Computed values

Cd$_{2}$Hg$_{3}$Se$_{2}$Te$_{3}$ (Imm2, #44), (100) surface plane, 6.8 Å thick film by DFT-PBE => CBM depth below vacuum 3.9 eV
WVO$_{4}$ (Cmmm, #65), (100) surface plane, 13.3 Å thick film by DFT-PBE => work function φ 4.7 eV
MgSiAs2 (Pna21), (010) surface, 4.2 Å film by DFT-PBE => CBM depth below vacuum 4.1 eV
SnSTe (P3m1, #156), 2D form, 3 ML by rev-vdW-DF2 (remark: doubtful) => work function φ 5.7 eV
strontium hydride bromide (P4/nmm, #129), neutral bromine vacancy defect, 24-atom simulation cell by DFT-r2SCAN => mean outward NN displacement Δr around the defect 0.001 angstrom, maximum displacement of a host atom from its unrelaxed position 0.074 angstrom
ordered Sn$_{0.25}$Ge$_{0.75}$ (R3m, #160), (11$\bar{2}$0) surface plane, 6.3-Å-thick slab passivated with hydrogen by DFT-PBEsol => ionization energy 4.6 eV
lead fluoride (P4$_{1}$2$_{1}$2, #92), (001) surface plane, 12.1 Å thick film by DFT-r2SCAN => ionization energy 6.7 eV
InGa3N4 (P-43m) by DFT-PBE => bulk modulus B$_{0}$ 155 GPa
InAlO$_{3}$ (P6$_{3}$/mmc, #194), neutral aluminum vacancy defect, 30-atom simulation cell by DFT-PBEsol => total magnetization of the cell 3 Bohr magnetons, maximum local spin moment 0.454 Bohr magnetons
WGeSi, (110) slab, approximately 9 Å thick, with C on the outermost Ge sites by DFT-PBEsol => work function φ 4.4 eV
Be$_{3}$Ni (I4/mmm, #139), (100) surface plane, 6.3 Å thick film by DFT-PBE => density of states within about 0.2 eV of the Fermi energy 0.430 states/eV per atom
ordered AlP$_{0.75}$Sb$_{0.25}$ (P1, #1), silicon atom occupying a phosphorus lattice site (site 2 of 3), substituted fraction x = 1/12 by DFT-r2SCAN => unit-cell parameter a 3.975 angstrom, length of lattice vector b 6.983 angstrom, c 6.918 angstrom, ⟨d$_{NN}$⟩ (dopant site, 4-fold coordination) 2.413 angstrom, ΔV/V (per-atom volumes) 0.612 %